Simulation summary

1. trigonal TaWSe2Te2 (space group P3m1), neutral tantalum self-interstitial, 24-atom supercell, elemental reference states: PET-OMAD-S (machine-learned potential) (remark: doubtful: it includes the strain energy of another functional's geometry) formation energy E_f 2.82 eV
2. romarchite (SnO), neutral hydrogen interstitial, supercell size: 32 atoms, chemical potential limit: Sn-rich: PBE+D3(BJ) formation energy E_f 1.23 eV